Computed values

crystal; case; theory; remark; result
a 6-atom Cu cluster on β-Si3N4(10-10) with 4.5 NH2 and 4.5 NH per nm²; lowest form found, unreacted with the surface; PBEsol; the same calculation in r2SCAN+rVV10 missed its lab check; "formation energy per metal atom (reference: bulk metal) 1.39 eV; mean adsorption energy per atom relative to free atoms (positive = exothermic) 2.68 eV; energy cost of dividing into two surface-bound clusters with 4 and 2 atoms 1.83 eV; energy cost of dividing into two surface-bound clusters with 3 and 3 atoms 2.35 eV"
metathesis reaction Si(CH₃)₄ + Zn(C₂H₅)₂ → Si(CH₂CH₃)(CH₃)₃ + Zn(C₂H₅)(CH₃) in the gas phase; -; transition-state theory with Eckart tunneling on r2SCAN-D4//ωB97X-D3(BJ); not checked against measurements; "log₁₀[k∞(100 °C)/(cm³ molec⁻¹ s⁻¹)] -43.5; log₁₀[k∞(200 °C)/(cm³ molec⁻¹ s⁻¹)] -37.6; log₁₀[k∞(300 °C)/(cm³ molec⁻¹ s⁻¹)] -33.8; log₁₀[k∞(400 °C)/(cm³ molec⁻¹ s⁻¹)] -31.0"